At the ωB97M-V/SMD//B3LYP-D4 level, the aqueous-phase hydrolysis of the Si-N linkage by water in the Si(NH$_{2}$)$_{3}$-NHBH$_{2}$ cluster representing SiBN (3 further explicit waters, in pure water, associative path) (remark: this method missed its lab check) shows a free energy of the product complex with respect to the isolated reactants at 25 °C of -64.4 kJ/mol.
At the r2SCAN with HSE06 band edges level, As on O's site in beta-Ga2O3 [C2/m] (on the 4i site with 3 Ga neighbours at a mean 1.87 Å, in the growth that favours it most, with chemical potentials relative to the elements of 0 eV for As and -2.88 eV for O) (remark: an unsure finite-size correction; not checked against measurements) shows a formation energy in the +5 charge state with the Fermi level at the valence band maximum of -7.36 eV and a formation energy in the +3 charge state with the Fermi level at the valence band maximum of -3.03 eV.
According to r2SCAN+rVV10//rev-vdW-DF2, the reaction Al(Me-amd)(CH3)2* → Al(CH3)2* + Me-amd* on Al/Rh-terminated RhAl(110) (Me-amd: N,N'-dimethylacetamidinate) (remark: this method puts whole depositions too far uphill) has a surface reaction energy ΔE, each adsorbate in its own cell of 0.03 eV.
According to ωB97M-V//r2SCAN+rVV10, the etch step *Hf + *OH + HCl(g) → *Hf-Cl + H2O(g) (HCl turning OH into H2O; once the site has reacted with 1 HCl) on pristine monoclinic HfO$_{2}$($\bar{1}$11) (1.31 nm² cell) (remark: not checked against measurements; other bonds change too) has an overall reaction energy, separated reactants to separated products of -0.20 eV, a reaction energy from the separated reactants to the separated products, at the best site found of -0.27 eV and an energy of the desorbed gaseous product relative to its adsorbed state of 0.59 eV.
According to DFT-PBEsol, Cl substituting for Ni at the Σ5 (310)[001] symmetric tilt grain boundary in NiAl with the CsCl structure (one solute atom per 0.78 nm²) (remark: not checked against measurements) has a Rice-Wang change in work of separation per solute atom, solute at its most stable site on either fracture surface (negative if embrittling) of -3.85 eV.
According to rev-vdW-DF2, SiN(CH$_{3}$)$_{2}$ on δ-Ni$_{2}$Si(100), Ni-terminated, in the b < a < c axis setting has a net atoms-in-molecules (AIM) charge of the adsorbate of 0.49 e, a Δφ on adsorption at 1.05 nm² per adsorbate of -0.55 eV and a maximum harmonic vibrational wavenumber of the adsorbate of 3011 cm-1.
According to transition-state theory on r2SCAN+rVV10, the reaction CBr4(g) → CBr3* + Br* (dissociative adsorption; CBr3 goes to the In atom and Br to the P atom) at the two atoms of one dimer (bare In and bare P) on clean InP(001)-(2×4) with surface heterodimers (2.77 nm² cell) (remark: this method missed its lab check on barriers) has a log10 r (r in s⁻¹ per free site), from the gas phase at 1 Torr and 400 °C of 1.3, a log10 r (r in s⁻¹ per free site), from the gas phase at 1 Torr and 550 °C of 1.4, a log10 r (r in s⁻¹ per free site), from the gas phase at 1 Torr and 700 °C of 1.4, a log10 of the rate constant in s⁻¹ from the adsorbed state at 400 °C of 7.4, a log10 of the rate constant in s⁻¹ from the adsorbed state at 550 °C of 8.3 and a log10 of the rate constant in s⁻¹ from the adsorbed state at 700 °C of 9.0.
According to PBE0-D3(BJ)//ωB97X-D3(BJ), gaseous Ni(CO)3(PMe3) (name: tricarbonyl(trimethylphosphine)nickel) (remark: not checked against measurements; the double hybrid and the other functionals disagree; the ion is at best metastable) has a VDE (anion) of 0.60 eV.
According to optB88-vdW//rev-vdW-DF2, the elementary step CH$_{3}$CH(CH$_{2}$)CH$_{3}$* → CH$_{3}$CH(CH$_{2}$)CH$_{2}$* + H* at the Al/Ir-terminated (110) surface of IrAl (remark: the same calculation in rev-vdW-DF2 missed its lab check) has a barrier height from the adsorbed reactant to the transition state of 0.59 eV.
According to r2SCAN+rVV10, (Y_Zr, V_O) defect pair at the 180° domain wall parallel to (100) in the polar orthorhombic Pca2₁ phase of ZrO$_{2}$ (with the tetragonal pattern reversed and the polar layers in register, charge +1, defect at (0, 0, 0) and (0.25, -0.25, 0.25) of the non-polar parent's cell, 3-fold O site, one defect per 51 Å² of wall) (remark: the defect changes its form as the wall passes) has a shortest Y bond length at the most stable site at the domain wall of 2.15 angstrom, a QTAIM (Bader) net charge of Y at its lowest-energy position at the domain wall of 2.24 e, a distance from Y to its nearest bonded neighbour in the preferred domain of 2.11 angstrom and a QTAIM (Bader) net charge of Y in its favored domain of 2.22 e.
According to r2SCAN+rVV10, wurtzite AlN with 8.33% Zn and 8.33% Si on the cation sublattice ((0001) film at -2% biaxial strain, one quasi-random Al40Zn4Si4N48 cell) has an ECN(Al) of 3.9, a mean bond length around Al of 1.865 angstrom, an ECN(Zn) of 4.0, a mean bond length around Zn of 1.990 angstrom, an ECN(Si) of 4.0 and a mean bond length around Si of 1.764 angstrom.
At the ωB97X-D3(BJ) level, gaseous PF3⁺ (doublet, cation of: phosphorus trifluoride) shows an E$_{ZPE}$ of 0.266 eV.
According to DFT-HSE06, Zn$_{Ga}$–Zn$_{Ga}$ in InGaZnO$_{4}$ [P2/m] (Ga and Zn ordered in rows, charge -1, spin 1/2, about Cs symmetry, nucleus: Zn with 4 O at 1.96 to 2.00 Å, 2.0 Å from the atom with the most spin) has a ⁶⁷Zn quadrupolar coupling constant C$_{Q}$ of 10.6 MHz, an EFG asymmetry (V$_{xx}$ − V$_{yy}$)/V$_{zz}$ of 0.18, an integrated spin magnetization in the atom's Voronoi volume of 0.002 electrons, a s contribution to the site's PAW-sphere spin magnetisation of -0.004 electrons, a PAW-sphere p spin population of the atom of -0.006 electrons and a d-orbital spin population in the atom's PAW sphere of 0.011 electrons.
According to DFT-HSE06, interstitial O next to interstitial O in monoclinic ZrO2 [P21/c] (charge +1, spin 1/2, about C1 symmetry, nucleus: O with 1 O at 1.36 Å and 3 Zr at 2.22 to 2.83 Å, part of the defect and with the most spin) (remark: the sign means little, as η is near 1) has a ¹⁷O C$_{Q}$ of 14.2 MHz and an EFG asymmetry (V$_{xx}$ − V$_{yy}$)/V$_{zz}$ of 0.90.
At the ωB97M-V//r2SCAN+rVV10 level, the reaction Ni(OH)2* → Ni vacancy + Ni(OH)2(g) at a top Ni atom (originally bonded to 5 Cl) on NiCl2(10-14) (1.44 nm² cell) (remark: not checked against measurements) shows an energy cost of releasing the etch product from the surface into the gas phase of 4.57 eV.
According to r2SCAN+rVV10, the reaction HCOOH → O2CH* + H* (by O-H scission) on clean Ru(0001) (1.01 nm² cell) (remark: not checked against measurements) has a reaction energy from the separated reactants to the adsorbed products of -2.14 eV.
At the LAK on r2SCAN geometries level, a Ga atom (bonded to 4 O; 2.68 Å from the defect) at an O vacancy (charge +2; the missing O was bonded to 1 In, 1 Ga and 1 Zn; nearest metals Ga at 2.3 Å, Zn at 2.4 Å, In at 2.5 Å, Ga at 2.7 Å and Zn at 3.2 Å) in amorphous In-Ga-Zn oxide (In:Ga:Zn = 1:3:6) (remark: such values missed their lab check; a learned potential made the glass; the sign means little, as η is near 1) shows a ⁷¹Ga QCC (C_Q) of 13.3 MHz.
At the r2SCAN+rVV10 level, a short-circuited CoSi$_{2}$(111)/Al$_{0.75}$Y$_{0.25}$N(0001)/CoSi$_{2}$(111) capacitor with a wurtzite film and Si-terminated electrodes (8 cation planes thick, ordered alloy with zigzag chains of the rarer cation, fluorite-type CoSi2 strained to fit the film, abrupt single-domain model) (remark: the same calculation in HSE06 missed its lab check; an electrode reconstructed) shows an electron injection barrier at the electrode from which the polarization points away of 0.96 eV, a Φ$_{n}$ (P pointing toward the interface) of 1.54 eV, a p-type SBH (polarization away from the interface) of 2.34 eV and a φ$_{Bp}$ at the interface where P points from the film into the electrode of 1.76 eV.
According to DFT-r2SCAN, Sb$_{Si}$ in alpha-quartz SiO$_{2}$ (charge -1, atom: O with 1 Si at 1.58 Å and 1 Sb at 2.08 Å, 2.1 Å from the defect) has a ground-state Bader charge of O of -1.50 e and a defect-induced change in the Bader charge on oxygen of 0.12 e.
At the PBEsol ΔSCF on HSE06 geometries level, an O atom (bonded to 3 Al at 1.72 to 1.83 Å; 4.7 Å into the amorphous Al2O3 from the interface) in a stack of amorphous SiO$_{2}$ capped with amorphous Al$_{2}$O$_{3}$ (remark: atoms' shifts narrowly missed their lab check; one small model of the interface) shows a ΔBE(O 1s) vs. the amorphous Al$_{2}$O$_{3}$ interior mean of -0.55 eV, an O 1s BE shift due to initial-state effects, relative to the average BE inside the a-Al$_{2}$O$_{3}$ layer of -0.73 eV and a final-state (relaxation) component of the O 1s chemical shift referenced to the mean peak position inside the amorphous Al$_{2}$O$_{3}$ of 0.18 eV.
According to HSE06 on r2SCAN geometries, an O atom (bonded to 4 In at 2.10 to 2.26 Å) (the lower in coupling of 2 such) in amorphous In-Ga-Zn oxide (In:Ga:Zn = 10:1:1) (defect-free, quenched sample 3) (remark: such values missed their lab check; a learned potential made the glass) has a nuclear quadrupole coupling constant C_Q of ¹⁷O of -1.96 MHz.
At the optB88-vdW//rev-vdW-DF2 level, the dissociation of CH$_{3}$CHCH* into CH$_{3}$CCH* and H* on N-terminated ε-TaN(10$\bar{1}$1) (remark: not checked against measurements) shows a surface reaction energy ΔE, each adsorbate in its own cell of -0.88 eV.
According to DFT-r2SCAN, wurtzite Al0.67Sc0.33N with Mg on 18.8% of the cation sites and compensating vacancies on 6.25% of the N sites (stress-free, one quasi-random Al23Sc16Mg9N45 cell, single domain) (remark: not checked against measurements) has a stiffness matrix element C11 of 236 GPa, a stiffness matrix element C12 of 121 GPa, a stiffness matrix element C13 of 104 GPa, a stiffness matrix element C33 of 117 GPa and a stiffness matrix element C44 of 83 GPa.
At the PBEsol ΔSCF on r2SCAN+rVV10 geometries level, an S atom (in C4H4S; bonded to C, and to 2 Rh of the surface) of reacted thiophene (rearranged) on clean Rh(111) (coverage 1.01 per nm²) (remark: its lab check passed, but had no case like this; other products may be lower) shows a S 2p3/2 binding energy (referenced to the Fermi level, calibrated to one measured line) of 162.51 eV.